Simulation summary

Calculations on the etch step (*O)3SiF + HCl(g) → (*O)2SiClF + *OH (HCl breaking the Si-O back bond) on α-cristobalite SiO2(101) with a surface NH2 density of 4.9 nm⁻² (1.63 nm² slab model) with HSE06-D3(BJ)//r2SCAN+rVV10 with a ωB97M-V cluster correction (remark: not checked against measurements; a proton is already shared or passed in the adsorbed state; the surface is metastable, as it has a lower form) yield an adsorption energy of the pre-reaction complex (negative if exothermic) of -0.58 eV.
With rev-vdW-DF2//r2SCAN+rVV10, we obtain for the reaction NH2(surface) + 1/2 Br2(g) → Br(surface) + 1/2 N2(g) + H2(g) on (0001)-oriented GaN with NH2 (θ = 0.75) and NH3 (θ = 0.25) on separate top Ga atoms, after Br-for-NH2 substitution at an areal density of 1.0 × 10¹⁴ cm⁻² (A = 1.05 nm² per surface cell) (remark: not checked against measurements; the polar slab has an unscreened field) a mean ΔE_rxn from zero up to this coverage of -0.83 eV.
With RPBE//r2SCAN+rVV10, we obtain for the reaction AsH2C(CH3)3(g) + CH3* → AsHC(CH3)3* + CH4(g) (exchange with a surface group; the molecule's H atom bonds to the surface group's C atom, and the rest of the molecule stays on the surface) at a surface Ga atom on otherwise clean GaAs(001) surface in its c(4×4)α reconstruction (with H on a neighbouring As, dimer in the middle of its block, 1.28 nm² surface cell) (remark: not checked against measurements) a precursor-state adsorption energy before reaction (negative = bound) of -0.06 eV, a reaction energy after desorption of the gaseous product, relative to the separated reactants of 0.11 eV, an energy of the adsorbed products relative to the separated reactants, before desorption of 0.24 eV and a desorption energy E_des (gaseous product) of -0.13 eV.
Calculations on Nb_Ge in Ge4SeS3 (P-1) (ordered compound, not a random alloy, Wyckoff site 2i, 3 × S at d_avg = 2.44 Å) with DD-RSH-CAM (remark: unreliable, as a larger cell changes the relaxation energy greatly) yield a relaxation energy E_rel (electron capture, initial charge +1) of 0.42 eV and a mean energy of the phonons coupled to electron capture by a center of charge +1 of 19 meV.